Simulation summary

## rhodium aluminide (RhAl) (Pm-3m), Cr diffusion via vacancies, on the Al sublattice, in a pair with one Al vacancy
optB86b-vdW on r2SCAN geometries results
remark: not checked against measurements
solute–vacancy binding enthalpy at 0 K (positive when the pair is bound): -0.05 eV